VS2 in No. 164, under biaxial strain of +3.6% in the (0001) plane / LDA / computed energy band gap: 0.00 eV
VReSe2S2, two-dimensional crystal, in-plane uniaxial ε = +1%, ⊥ shortest lattice translation, other dimensions kept constant / PBEsol / computed energy band gap: 0.98 eV
Pd2Ni2SiGe3 in No. 6, under biaxial strain of +3% in the (001) plane / r2SCAN / computed energy band gap: 0.00 eV
Cd3HgS2Se2 in No. 8 / HSE06@PBE / computed energy band gap: 1.16 eV
L12 AuCu3 in Pm-3m, at 12 GPa / r2SCAN / computed energy band gap: 0.00 eV; vs expt.: AuCu3 (Pm-3m) at ambient pressure: band gap = 0 eV (a metal, no gap)
Y2SeTe2 in P-6m2 / GW (G₀W₀@PBE) / computed energy band gap: 1.51 eV
Mg6Se5Te in No. 156 / HSE06 / computed energy band gap: 2.42 eV
TiVO3 in No. 161 / PBEsol / computed energy band gap: 0.00 eV